Hg3 S5 Se3 Zn5 (space group P3m1), +2.4% (0001) biaxial strain, out-of-plane dimension fixed by Stillinger-Weber (force field) (remark: without LO-TO splitting) → highest optical phonon frequency at Γ 425 cm^-1
Cd2 Pb2 S3 Se1 (space group R-3m), sheared by +1.2% between the [1-100] and [0001] axes by PET-MAD-S 1.6 (machine-learned potential) (remark: without LO-TO splitting) → highest optical phonon frequency at Γ 256 cm^-1
omega-phase zirconium by HSE03 (remark: without LO-TO splitting) → highest optical phonon frequency at Γ 162 cm^-1
F1 Na3 Te1 (space group Pm-3m), (001) biaxial strain, ε = -2.4% by r2SCAN (remark: without LO-TO splitting) → highest optical phonon frequency at Γ 292 cm^-1
dihafnium nitride (space group Pnnm) by rev-vdW-DF2 (remark: without LO-TO splitting) → highest optical phonon frequency at Γ 551 cm^-1
Na1 Sb1 Sn1 (space group R3m) by PBEsol (remark: doubtful; without LO-TO splitting) → highest optical phonon frequency at Γ 176 cm^-1
Cd1 Se2 Te2 Zn3 (space group Cm), (001) biaxial strain, ε = +3.6% by HSE06 (remark: without LO-TO splitting) → highest optical phonon frequency at Γ 192 cm^-1
V2NiSi2 (space group Immm) by SevenNet-0 (machine-learned potential) (remark: without LO-TO splitting) → highest optical phonon frequency at Γ 482 cm^-1